{"compound": "chalcopyrite MgSnP2", "system": "conduction electrons", "method": "HSE06 with spin–orbit coupling", "peak relaxation-time-normalized power factor at 300 K [×10¹⁰ W/(m K² s)]": 22, "peak relaxation-time-normalized power factor at 600 K [×10¹⁰ W/(m K² s)]": 66, "peak relaxation-time-normalized power factor at 900 K [×10¹⁰ W/(m K² s)]": 100}
{"compound": "CaLaBiTe", "space_group": "R3m", "system": "p-type carriers", "method": "r2SCAN with spin–orbit coupling", "remark": "The undoped crystal's own electrons and holes change the coefficient by 10 μV/K or more up to 10¹⁹ per cm³ at 300 K, up to 10¹⁹ at 600 K and up to 10²⁰ at 900 K, and the second set's often at heavier doping and lower temperature too. Those values, of which some even have their sign reversed, hang on the gap, and on giving electrons and holes the same relaxation time. r2SCAN usually makes a gap too narrow. HSE06 gives these bands a gap of 0.14 eV", "(PF/τ)_max (300 K, abs(S) ≥ 100 μV/K) [×10¹⁰ W/(m K² s)]": 3.0}
{"compound": "LaBiO4", "space_group": "P2_1/c", "system": "conduction electrons", "method": "r2SCAN with spin–orbit coupling", "peak relaxation-time-normalized power factor at 300 K [×10¹⁰ W/(m K² s)]": 3.0, "peak relaxation-time-normalized power factor at 600 K [×10¹⁰ W/(m K² s)]": 8.1, "peak relaxation-time-normalized power factor at 900 K [×10¹⁰ W/(m K² s)]": 14}
{"compound": "BaSnS2", "space_group": "P2_1/c", "system": "p-type carriers", "method": "r2SCAN with spin–orbit coupling", "peak relaxation-time-normalized power factor at 300 K [×10¹⁰ W/(m K² s)]": 8.4, "peak relaxation-time-normalized power factor at 600 K [×10¹⁰ W/(m K² s)]": 20, "peak relaxation-time-normalized power factor at 900 K [×10¹⁰ W/(m K² s)]": 26}